{"formula": "amorphous ternary oxide containing indium and gallium in a mole ratio of 2 to 1", "case": "O atom (of a hydroxyl; neighbours In at 2.17 Å (which has 6 O), In at 2.19 Å (6 O), In at 2.24 Å (6 O); H at 1.013 Å; 1.01 Å from the defect) at interstitial H (charge +1; as a hydroxyl; nearest metals In at 2.4 Å, In at 2.6 Å, In at 2.7 Å, In at 2.7 Å and Ga at 2.9 Å)", "xc": "HSE06 on r2SCAN geometries", "remark": "such values missed their lab check; a learned potential made the glass; the sign means little, as η is near 1", "¹⁷O quadrupolar coupling constant C_Q [MHz]": -3.35, "η_Q": 0.90}
{"formula": "cleavage of hydrogen from surface-bound CH2, with CH and H both staying adsorbed, on RuAl(100) terminated by aluminum", "xc": "harmonic transition-state theory on r2SCAN+rVV10//rev-vdW-DF2", "remark": "the same calculation in rev-vdW-DF2 missed its lab check on barriers", "log₁₀ of the forward rate constant k_f (s⁻¹) at 200 °C": -0.9, "log₁₀ of the forward rate constant k_f (s⁻¹) at 300 °C": 1.5, "log₁₀ of the forward rate constant k_f (s⁻¹) at 400 °C": 3.3, "log10 of the reverse reaction rate per site in s⁻¹ at unit coverages and 300 °C": 5.2}
{"formula": "SiO2/4H-SiC(11-20) system with nitrogen incorporation", "case": "Si atom (bonded to 1 O at 1.60 Å, 1 N at 1.76 Å and 2 C at 1.84 to 1.88 Å; 1.8 Å from the defect's centre; 0.8 Å into the 4H-SiC from the interface) at a C dangling bond (backed by three Si) (charge 0; spin moment 1 μB; 0.8 Å into the 4H-SiC from the interface) in a stack", "xc": "HSE06", "remark": "one small model of the interface", "ground-state Si partial charge from intrinsic atomic orbitals [e]": 1.39}
{"formula": "diamond cubic Si", "sg": "Fd-3m, cubic", "case": "substitutional Rh (Rh(Si)), net spin 1 μB at charge 0 and 0 μB at charge -1", "xc": "HSE06", "remark": "such energies were too low in their lab check", "vertical optical emission energy, conduction band to defect, charge 0 before capture [eV]": 0.07, "vertical photoionization energy for electron emission from charge state -1 [eV]": 0.45, "vertical emission energy for recombination of a valence band hole with the defect in charge state -1 [eV]": 0.69, "vertical absorption energy for exciting a valence band electron to the defect at charge 0 [eV]": 1.07}
{"formula": "free-standing (001) slab of monoclinic (P21/c) HfO2 with 6 cation layers", "case": "2×1 cell, bare, doped with 2 Gd for Hf and 1 O vacancy per 53 Å² cell, dopants in the second cation layer", "xc": "PBEsol on r2SCAN+rVV10 geometries", "remark": "not checked against measurements; includes a move of the O vacancy to the surface", "solution energy with chemical potentials set by bixbyite-type Gd2O3 and m-HfO2 [eV per Gd]": 0.332, "dopant-induced shift in the vacuum-level step ΔE_vac (dopant side minus far side) [eV]": -1.04}
{"formula": "hydroxylated monoclinic HfO2(-111) (2.3 terminal OH and 2.3 bridging OH per nm²) with adsorbed BCl3", "case": "coverage 0.76 per nm², intact", "xc": "r2SCAN+rVV10", "remark": "a bond of the surface opens", "surface distortion energy [eV]": 1.67, "molecular deformation energy on adsorption [eV]": 2.43, "interaction energy between the distorted adsorbate and distorted surface [eV]": -6.48, "ΔE_c,nl on adsorption (nonlocal dispersion term) [eV]": -0.44, "ΔE_ZPE on adsorption [eV]": 0.03, "maximum harmonic frequency of the adsorbate [cm⁻¹]": 1136}
{"formula": "amorphous ternary oxide containing indium and zinc in a mole ratio of 5 to 1", "case": "O atom (of a hydroxyl; neighbours In at 2.17 Å (which has 6 O), In at 2.17 Å (5 O), In at 2.18 Å (5 O); H at 1.048 Å; 1.05 Å from the defect) at interstitial H (charge -1; as a hydroxyl; nearest metals In at 2.7 Å, In at 2.8 Å, In at 2.8 Å, In at 2.8 Å and In at 2.9 Å)", "xc": "LAK ΔSCF on r2SCAN geometries", "remark": "a learned potential made the glass; metals trap two of the electrons, and in HSE06 such forms are almost never as stable as charge +1; includes a lasting rearrangement of the glass; without the cell's charged background, about 0.2 eV higher per unit of positive charge", "ΔBE(O 1s) relative to the O mean in the defect-free film [eV]": 0.85}
{"formula": "wurtzite GaN with Mg on 12.5% of the cation sites and Si on 12.5% of the cation sites", "case": "stress-free, one quasi-random Ga36Mg6Si6N48 cell, single domain", "xc": "r2SCAN+rVV10", "clamped-ion e33 [C/m²]": -0.75, "ionic contribution to the piezoelectric coefficient e33 [C/m²]": 1.63, "clamped-ion elastic constant C33 [GPa]": 462}
{"formula": "Cu at the Σ7 (321)/[-111] symmetric tilt GB in bcc Mo", "case": "substituting on the most compressed Mo site, one solute atom per 0.93 nm²", "xc": "r2SCAN", "remark": "this method missed its lab check", "energy of the segregated solute minus that of the solute on a substitutional site in bulk Mo [eV]": -1.02}
{"formula": "the aqueous oxidation of the Si-Si bond of SiH2(OH)-SiH3 (a cluster model of silicon) by H2O2", "case": "3 further explicit waters, etchant at 1 mol/L, multistep oxidation", "xc": "ωB97M-V/SMD//B3LYP-D4", "remark": "this method missed its lab check", "relative electronic energy of the product complex (separated reactants set to zero) [kJ mol⁻¹]": -575.5}
{"formula": "α-Al2O3", "sg": "R-3c", "case": "F on O's site next to a vacancy of Al, charge -1, spin 1/2, about C1 symmetry, nucleus: Al with 6 O at 1.85 to 1.97 Å, 4.01 Å from the atom with the most spin", "xc": "r2SCAN on HSE06 geometries", "remark": "the isotropic part lacks core polarization", "²⁷Al Fermi contact coupling A_iso [MHz]": 5.05, "²⁷Al anisotropic hyperfine constant b (A∥ = a + 2b) [MHz]": 1.78}
{"formula": "non-crystalline In–Ga–Zn oxide with [In]:[Ga]:[Zn] = 1:4:1", "case": "O atom (neighbours Ga at 1.82 Å (which has 4 O), Ga at 1.89 Å (4 O), In at 2.31 Å (4 O); 2.71 Å from the defect) at an O vacancy (charge +1; the missing O was bonded to 1 In and 2 Ga; nearest metals In at 1.2 Å, Ga at 2.6 Å, Ga at 3.1 Å, Ga at 3.3 Å and Zn at 3.4 Å)", "xc": "LAK on r2SCAN geometries", "remark": "not checked against measurements; a learned potential made the glass; this form is never the stable one in HSE06", "one-third of the trace of the ¹⁷O hyperfine tensor [MHz]": -97.0, "¹⁷O hyperfine principal value (smallest in magnitude) [MHz]": -86.0, "principal value of A(¹⁷O) with the second-largest magnitude [MHz]": -86.0, "largest-magnitude principal value of the ¹⁷O hyperfine tensor [MHz]": -119}
{"formula": "initially bare wurtzite ZnO(10-10), after replacing 1.5 O per nm² by S", "case": "reaction O(surface) + H2S(g) → S(surface) + H2O(g), 1.34 nm² cell", "xc": "rev-vdW-DF2//r2SCAN+rVV10", "remark": "not checked against measurements", "mean energy of reaction for building up this coverage from zero [eV]": -1.15, "mean energy of reaction for raising the coverage from 0.7 per nm² to this value [eV]": -1.15}
{"formula": "dissociative ionization of gas-phase FeBr2(CO) by electron impact to give FeBr(CO)⁺ + Br + 2e⁻", "xc": "B2GP-PLYP-D3(BJ)//ωB97X-D3(BJ)", "remark": "not checked against measurements", "thermodynamic threshold (T = 0 K) [eV]": 11.04}
{"formula": "gas-phase dissociation SiEt2 → SiEt + C2H5", "xc": "ωB97M-V//ωB97X-D3(BJ)", "remark": "not checked against measurements", "dissociation energy at 0 K [eV]": 3.03}
{"formula": "polar orthorhombic (Pca21) HfO2 with Mg on 6.25% of the cation sites and Ta on 12.5% of the cation sites", "case": "stress-free, one quasi-random Hf26Ta4Mg2O64 cell, single domain, axis 1 the long one and 3 along the polarization as counted from fluorite", "xc": "PBEsol", "remark": "not checked against measurements", "elastic modulus C11 [GPa]": 355, "elastic modulus C22 [GPa]": 381, "elastic modulus C33 [GPa]": 375, "elastic modulus C23 [GPa]": 123, "elastic modulus C13 [GPa]": 102, "elastic modulus C12 [GPa]": 137}
{"formula": "Si-N bond breaking by acid hydrolysis (H3O⁺ in water, Si3N4 cluster model Si(OH)3-NHSiF3)", "case": "3 further explicit waters, etchant at 1 mol/L, associative path", "xc": "ωB97M-V/SMD//B3LYP-D4", "remark": "this method missed its lab check; probably too high, as the hydronium must stay beside the bond", "G(reactant complex) − G(separated reactants) at 25 °C [kJ mol⁻¹]": 33.4, "G(TS1) − G(separated reactants) for Si–O formation at 25 °C [kJ mol⁻¹]": 81.0, "Gibbs energy of the addition intermediate at 25 °C measured from the isolated reactants [kJ mol⁻¹]": 53.6, "relative Gibbs energy of TS2 (Si-N cleavage and H transfer, 25 °C, separated reactants = 0) [kJ mol⁻¹]": 53.8, "ΔG(separated reactants → product complex) at 25 °C [kJ mol⁻¹]": 14.8}
{"formula": "the reaction NH3* + F* → NH2* + HF* on Rh(111) precovered with 6.0 N per nm²", "case": "1.01 nm² cell", "xc": "harmonic transition-state theory on r2SCAN+rVV10//rev-vdW-DF2", "remark": "the same calculation in rev-vdW-DF2 missed its lab check on clean surfaces' barriers; the layer rearranges into a lower form than its reference; the layer has a lower arrangement that the search missed; the slab's lower magnetic state isn't used", "log10 of the reverse reaction rate per site in s⁻¹ at unit coverages and 300 °C": 8.2}
{"formula": "4H-SiC (P63mc) doped with tellurium to 3.0×10²¹ cm⁻³ (6.25% of the carbon sites)", "case": "periodic array of neutral dopants, site beside 4 Si (hexagonal), at the undoped r2SCAN lattice, site symmetry 3m, no spin-orbit coupling", "xc": "HSE06 on r2SCAN geometries", "remark": "not checked against measurements", "theoretical E_g (undoped host) [eV]": 3.137}
{"formula": "wurtzite AlN with Fe on 16.7% of the cation sites", "case": "stress-free, one quasi-random Al40Fe8N48 cell", "xc": "HSE06", "remark": "the same calculation in r2SCAN+rVV10 missed its lab check; an electronic state is unsure", "piezoelectric coupling coefficient k_t^2 [%]": 5.9}
{"formula": "reactant complex of the gas-phase oxidative addition Ru(Me-amd)2(CO) + HCl → RuH(Me-amd)2Cl(CO)", "case": "singlet; Me-amd: N,N'-dimethylacetamidinate", "xc": "ωB97X-D3(BJ)", "Cl-H internuclear distance for the bond broken in going from reactants to products [Å]": 1.28, "MBO of the Cl–H bond that breaks in the reaction": 0.95, "Ru-Cl bond distance (bond that forms during the reaction) [Å]": 2.49, "Mayer bond order of the Ru–Cl bond formed in the reaction": 0.42, "Ru-H bond distance (bond that forms during the reaction) [Å]": 3.08, "Mayer bond order of the Ru–H bond formed in the reaction": 0.00}
{"formula": "low-density amorphous InGaZnO4 (5.24 g/cm³)", "case": "O atom (bonded to 1 In and 2 Ga; 3.53 Å from the defect) at an O vacancy holding one H (charge -1; as H on metal; the missing O was bonded to 2 In and 1 Ga; nearest metals In at 1.6 Å, In at 2.0 Å, In at 2.9 Å, In at 3.5 Å and Ga at 3.5 Å)", "xc": "r2SCAN", "remark": "not checked against measurements; a learned potential made the glass; metals trap two of the electrons, and in HSE06 such forms are almost never as stable as charge +1; without the cell's charged background, about 0.2 eV higher per unit of positive charge; with the core hole its sign may differ", "O 1s BE shift (initial state only) vs. mean O BE of the defect-free film [eV]": -0.14, "initial-state oxygen 1s core-electron binding energy minus that of the same atom without the defect [eV]": -0.54}
{"formula": "amorphous ternary oxide containing indium and zinc in a mole ratio of 2 to 1", "case": "O vacancy (charge +1; the missing O was bonded to 4 In; nearest metals In at 1.7 Å, In at 2.4 Å, In at 2.5 Å, In at 2.8 Å and Zn at 3.6 Å)", "xc": "r2SCAN", "remark": "not checked against measurements; a learned potential made the glass; it may ionize in a larger cell; this form is never the stable one in HSE06", "standard deviation σ of the entire In, Ga and H hyperfine pattern in ESR [mT]": 371.3, "standard deviation of the complete electron paramagnetic resonance line shape from hyperfine coupling to all indium, gallium and hydrogen nuclei but the single largest contributor [mT]": 19.5, "fractional spin participation ratio in a supercell of approximately 170 atoms": 0.044}
{"formula": "amorphous ternary oxide containing indium and gallium in a mole ratio of 1 to 2", "case": "O atom (bonded to 2 In and 1 Ga; 2.86 Å from the defect) at interstitial H (charge -1; as H on metal; nearest metals In at 1.8 Å, Ga at 1.9 Å, Ga at 3.2 Å, In at 3.3 Å and Ga at 3.7 Å)", "xc": "HSE06 on r2SCAN geometries", "remark": "such values missed their lab check; a learned potential made the glass; usually not the lowest form at this charge", "¹⁷O quadrupolar coupling constant C_Q [MHz]": 5.37}
{"formula": "elementary step CH3NH* + * → CH3* + NH* on tetragonal WSi2(112) with Si termination", "xc": "optB88-vdW//rev-vdW-DF2", "remark": "the same calculation in rev-vdW-DF2 missed its lab check; the surface itself rearranges", "activation barrier relative to the adsorbed reactant [eV]": 2.36}
{"formula": "Lu2Ir3Si5", "sg": "Ibam, orthorhombic", "case": "r2SCAN structure, axes c < a < b", "xc": "HSE06 + Boltzmann transport with a constant mean free path", "remark": "the same calculation in r2SCAN missed its lab check", "Hall carrier density at 295 K from the absolute value of the average Hall coefficient [×10²² cm⁻³]": 1.24, "Hall mobility at 295 K divided by the mean free path in nm [cm²/(V s)]": 1.74}
{"formula": "clean In2O3(111) slab with the bixbyite structure", "case": "top In atom (originally bonded to 5 O) carrying 3 OCH3 (the surface has 3 H on its O atoms), 1.78 nm² cell", "xc": "r2SCAN+rVV10", "remark": "a state may be metastable", "Bader net atomic charge (NAC) of In [e]": 1.94, "combined Bader charge of the ligands [e]": -2.01, "displacement of the In atom toward the vacuum [Å]": 0.14, "shortest In–surface bond length [Å]": 2.14, "number of bonds still linking the In atom to the surface": 3}
{"formula": "reaction cyclo[CH2CH2CH2CH2CH2CH]* → cyclo[CH2CH2CH2CH2CHCH]* + H* on Si-terminated TiSi(210) (axes b < c < a)", "xc": "rev-vdW-DF2", "remark": "not checked against measurements", "reaction energy at infinite separation of the adsorbed species [eV]": 0.29}
{"formula": "dissociative electron capture by gaseous NH2F to form atomic hydrogen and NHF⁻ (a loose cluster of fragments)", "xc": "r2SCAN-D4//ωB97X-D3(BJ)", "remark": "not checked against measurements", "thermodynamic threshold (T = 0 K) [eV]": 2.46}
{"formula": "the gas-phase dissociative electron attachment e⁻ + SiHMeCl → SiMeCl + H⁻", "xc": "PBE0-D3(BJ)//ωB97X-D3(BJ)", "remark": "not checked against measurements", "thermodynamic threshold (T = 0 K) [eV]": 1.92}
{"formula": "Ge substituting for one Ir atom at a depth of 0.6 Å in Si-terminated IrSi(011)", "case": "axes b < a < c, Ge relaxes off the site", "xc": "rev-vdW-DF2", "remark": "this method missed its lab check on pure metals; metastable, as the impurity lies lower away from the site; reference state: a whole plane shifted sideways, so it may depend on the slab's size", "energy of segregation from the corresponding site 3.5 Å deep to this site (negative if favorable) [eV]": -1.29}
{"formula": "wurtzite Al0.67Sc0.33N carrying Hf on the cation sublattice at 4.17% site occupancy and C on the anion sublattice at 4.17% site occupancy", "case": "stress-free, one quasi-random Al30Sc16Hf2C2N46 cell", "xc": "HSE06", "stiffened longitudinal acoustic velocity along c [km s⁻¹]": 8.19}